Simulation summary

[r²SCAN] Ta2Ni3Ir2Pt (P21/m): crystal density = 16.99 g/cm³, cohesive energy of the solid = 6.78 eV atom⁻¹, D(EF) = 0.445 per eV per atom